Simulation summary

1. monoclinic GeSi$_{11}$ (Cm), neutral missing silicon atom (site 9 of 11), simulation box of 36 atoms: PBE0 cell spin magnetic moment 2 μB, max. atomic spin moment m$_{s}$ 0.184 μB
2. hexagonal Sr$_{6}$GaN$_{5}$ (P6$_{3}$/mcm), substitutional carbon impurity at the nitrogen site (3-fold site), 1/10 substitution: DFT (r2SCAN) cell spin magnetic moment 1 μB, max. atomic spin moment m$_{s}$ 0.419 μB
3. cubic KTaO$_{3}$, neutral missing tantalum atom, simulation box of 40 atoms: DFT-PBEsol cell spin magnetic moment 4.984 μB, max. atomic spin moment m$_{s}$ 0.507 μB
4. orthorhombic Sn$_{2}$S$_{3}$Se (Ima2), substitutional iron impurity at the tin site (next to 5 S and 1 Se), 1/8 substitution: WC cell spin magnetic moment 2 μB, max. atomic spin moment m$_{s}$ 1.817 μB
5. SnSb2Te4, Bi substituting for Sn in a sheet, under +1% of biaxial strain in its plane, 1 in 4: rVV10 (remark: doubtful) cell spin magnetic moment 0.316 μB, max. atomic spin moment m$_{s}$ 0.032 μB
6. monoclinic SrMn$_{2}$O$_{4}$ (C2/c), neutral missing oxygen atom (site 2 of 2), simulation box of 28 atoms: DFT-PBE cell spin magnetic moment 0.000 μB, max. atomic spin moment m$_{s}$ 3.249 μB
7. GaAlN2 (P3m1), neutral Al vacancy, 36-atom cell: DFT-PBEsol (remark: doubtful: the moment doesn't fit the electron count, so bands are partly filled on this k-mesh) cell spin magnetic moment 0.585 μB, max. atomic spin moment m$_{s}$ 0.467 μB
8. MgCdSn2O6 (R3), In substituting for Sn (site 1 of 2), 1 in 8: DFT-PBE cell spin magnetic moment 1 μB, max. atomic spin moment m$_{s}$ 0.092 μB
9. H12CrN4Cl2I (C2/m), neutral I-on-Cl antisite, 40-atom cell: DFT (LDA) cell spin magnetic moment 6 μB, max. atomic spin moment m$_{s}$ 3.144 μB
10. HfSnS4 (Imma), Cr substituting for Sn, 1 in 4: DFT-PBEsol cell spin magnetic moment 2.071 μB, max. atomic spin moment m$_{s}$ 2.191 μB
11. tetragonal Sr$_{2}$HfTiO$_{6}$ (I4/m), substitutional tantalum impurity at the hafnium site, 1/4 substitution: DFT-PBEsol (remark: doubtful) cell spin magnetic moment 0.254 μB, max. atomic spin moment m$_{s}$ 0.043 μB
12. Ge3Si3N8 (P-6), C substituting for N (next to 1 Ge and 2 Si), 6.25% C: RPBE+D3 cell spin magnetic moment 1 μB, max. atomic spin moment m$_{s}$ 0.237 μB
13. rhombohedral indium gallium aluminum oxide (InGaAl₂O₆) (R3), V_In×, 40-atom host supercell: DFT (r2SCAN) cell spin magnetic moment 3 μB, max. atomic spin moment m$_{s}$ 0.549 μB
14. tetragonal YSc$_{2}$InN$_{4}$ (I$\bar{4}$m2), neutral missing indium atom, -0.75% biaxial strain in the (001) plane, 40-atom supercell: DFT (r2SCAN) (remark: doubtful: the moment doesn't fit the electron count, so bands are partly filled on this k-mesh) cell spin magnetic moment 1.766 μB, max. atomic spin moment m$_{s}$ 0.229 μB
15. rhombohedral InAlO$_{3}$ (R32), neutral missing indium atom, simulation box of 40 atoms: DFT-PBEsol cell spin magnetic moment 3 μB, max. atomic spin moment m$_{s}$ 0.369 μB
16. orthorhombic Hf$_{3}$SnO$_{8}$ (Immm), substitutional aluminum impurity at the hafnium site (site 1 of 2), 1/6 substitution: DFT (LDA) (remark: doubtful: the moment doesn't fit the electron count, so bands are partly filled on this k-mesh) cell spin magnetic moment 0.626 μB, max. atomic spin moment m$_{s}$ 0.073 μB
17. WMoSSe3 (P3m1), neutral S-on-Mo antisite, 24-atom cell: DFT (LDA) (remark: doubtful: the moment doesn't fit the electron count, so bands are partly filled on this k-mesh) cell spin magnetic moment 0.544 μB, max. atomic spin moment m$_{s}$ 0.070 μB
18. α-CsCl, substitutional selenium impurity at the chlorine site, 1/16 substitution: AM05 cell spin magnetic moment 1 μB, max. atomic spin moment m$_{s}$ 0.482 μB
19. tetragonal HfZrO$_{4}$ (I4$_{1}$/a), substitutional tantalum impurity at the hafnium site, 1/4 substitution: DFT-PBE cell spin magnetic moment 0.956 μB, max. atomic spin moment m$_{s}$ 0.617 μB
20. CaF2 (I4/mmm), O substituting for F, under -2% of biaxial strain in the (001) plane, 25% O: DFT-PBEsol cell spin magnetic moment 1 μB, max. atomic spin moment m$_{s}$ 0.682 μB
21. tetragonal HfZrSi$_{2}$O$_{8}$ (I$\bar{4}$m2), substitutional boron impurity at the silicon site (site 2 of 2), 1/8 substitution: DFT (r2SCAN) cell spin magnetic moment 1 μB, max. atomic spin moment m$_{s}$ 0.164 μB
22. Si2CO6 (C2), N substituting for C, 1 in 6: DFT-PBEsol cell spin magnetic moment 1 μB, max. atomic spin moment m$_{s}$ 0.221 μB
23. trigonal InGa$_{3}$Se$_{4}$ (P3m1), substitutional zinc impurity at the indium site, 1/4 substitution: HSE06+D3(BJ) (remark: doubtful) cell spin magnetic moment 0.500 μB, max. atomic spin moment m$_{s}$ 0.041 μB
24. Li2TaNbO6 (R3), neutral F interstitial, 40-atom cell: DFT-PBE cell spin magnetic moment 1 μB, max. atomic spin moment m$_{s}$ 0.150 μB